First-principles data

Q: What does LDA give for Zr2S3Te in P3m1?
A: The density of electronic states g(E) within roughly 0.4 eV on either side of the Fermi level is 0.521 states/eV per atom.

Task: estimate the rSCAN result for D88 Ti5Si3.
Answer: density of electronic states g(E) within roughly 0.4 eV on either side of the Fermi level 0.642 states/eV per atom

Task: estimate the PBEsol result for a neutral C_{i} center in osbornite (TiN) (32-atom simulation cell).
Answer: density of electronic states g(E) within roughly 0.4 eV on either side of the Fermi level 0.364 states/eV per atom

Q: What does PBE give for a N_{C} center in Si5C in I-4m2, no. 119 (1 of 5 replaced)?
A: The density of electronic states g(E) within roughly 0.4 eV on either side of the Fermi level is 0.119 states/eV per atom.

Q: What does LAK give for a neutral Ta_{Sn} center in PbSnTa6 in Pm-3, no. 200 (32-atom simulation cell) (remark: doubtful: the average over energy may be far from the value at the Fermi level itself, and can even change the other way)?
A: The density of electronic states g(E) within roughly 0.4 eV on either side of the Fermi level is 0.751 states/eV per atom.

Q: What does optB88-vdW give for Pt3S2Se4 in P3m1?
A: The density of electronic states g(E) within roughly 0.4 eV on either side of the Fermi level is 0.208 states/eV per atom.

Q: What does PBEsol give for Te substituting for Sb in InAlAsSb in P3m1 (1 in 9) (remark: doubtful)?
A: The density of electronic states g(E) within roughly 0.4 eV on either side of the Fermi level is 0.136 states/eV per atom.

Q: What does LDA give for NbSiC2 in P63mc, no. 186?
A: The density of electronic states g(E) within roughly 0.4 eV on either side of the Fermi level is 0.397 states/eV per atom.

Task: estimate the PBEsol result for a neutral Va_{Sc} center in AuCu3-type In3Sc (32-atom simulation cell).
Answer: density of electronic states g(E) within roughly 0.4 eV on either side of the Fermi level 0.468 states/eV per atom

Task: estimate the r2SCAN+rVV10 result for MnP-type CoAs(010) (t_film = 3.5 Å).
Answer: density of electronic states g(E) within roughly 0.4 eV on either side of the Fermi level 0.650 states/eV per atom, spin polarization near the Fermi level -15.18 % and largest local magnetic moment (spin contribution) 0.285 μB

Q: What does r²SCAN give for an Au_{Co} center in fcc Co (1 of 27 replaced)?
A: The density of electronic states g(E) within roughly 0.4 eV on either side of the Fermi level is 0.755 states/eV per atom, the spin polarization near the Fermi level is -65.47 % and the largest local magnetic moment (spin contribution) is 1.910 μB.

Task: estimate the PBE result for As substituting for Ge in Y2Al2GeSi in C2/m (25% As).
Answer: density of electronic states g(E) within roughly 0.4 eV on either side of the Fermi level 0.303 states/eV per atom

Task: estimate the PBEsol result for a neutral Va_{Al} center in Al2NiRu in P4/mmm, no. 123 (32-atom simulation cell).
Answer: density of electronic states g(E) within roughly 0.4 eV on either side of the Fermi level 0.479 states/eV per atom

Q: What does PBE give for TaHfS2Se2 in Pm, no. 6?
A: The density of electronic states g(E) within roughly 0.4 eV on either side of the Fermi level is 0.344 states/eV per atom.

Task: estimate the PBE+D3(BJ) result for BiPbAu4 in F-43m, no. 216.
Answer: density of electronic states g(E) within roughly 0.4 eV on either side of the Fermi level 0.323 states/eV per atom

Q: What does r²SCAN give for rutile RhO2?
A: The density of electronic states g(E) within roughly 0.4 eV on either side of the Fermi level is 0.582 states/eV per atom.

Task: estimate the r²SCAN result for Al2Y in Fd-3m, no. 227 (remark: doubtful).
Answer: density of electronic states g(E) within roughly 0.4 eV on either side of the Fermi level 0.452 states/eV per atom

Q: What does PBEsol give for a Nb_{Sn} center in ordered Sn0.25Si0.25Ge0.5 in P63mc, no. 186 ((0001) biaxial strain ε_∥ = +0.8% (ordered-cell indexing), 12.5% Nb)?
A: The density of electronic states g(E) within roughly 0.4 eV on either side of the Fermi level is 0.187 states/eV per atom.

Task: estimate the PBE result for a Zr_{Li} center in Mg7Li in P-6m2, no. 187 (16.7% Zr doping) (remark: doubtful: differences from other cells or methods may come from unequal k-meshes, smearings or other settings).
Answer: density of electronic states g(E) within roughly 0.4 eV on either side of the Fermi level 0.460 states/eV per atom

Task: estimate the PBE result for a neutral Va_{V} center in VTiC2 in R-3m, no. 166 (28-atom simulation cell).
Answer: density of electronic states g(E) within roughly 0.4 eV on either side of the Fermi level 0.349 states/eV per atom

Task: estimate the PBEsol result for a neutral Va_{Ti} center (next to 4 C and 2 N) in Ti2CN in P-1, no. 2 (32-atom simulation cell).
Answer: density of electronic states g(E) within roughly 0.4 eV on either side of the Fermi level 0.238 states/eV per atom

Task: estimate the PBEsol result for an As_{Sb} center in rock-salt YSb in Fm-3m, no. 225 (1 of 16 replaced).
Answer: density of electronic states g(E) within roughly 0.4 eV on either side of the Fermi level 0.166 states/eV per atom

Task: estimate the PBE result for Ir substituting for Co (next to 4 Co, 4 Mn and 4 Ni) in MnFeCo3Ni3 in P4mm (16.7% Ir).
Answer: density of electronic states g(E) within roughly 0.4 eV on either side of the Fermi level 1.119 states/eV per atom, spin polarization near the Fermi level -2.02 %, total magnetic moment per cell 20.11 μB and largest local magnetic moment (spin contribution) 2.694 μB

Task: estimate the r²SCAN result for Ir3ThB2 in P6/mmm, no. 191.
Answer: density of electronic states g(E) within roughly 0.4 eV on either side of the Fermi level 0.349 states/eV per atom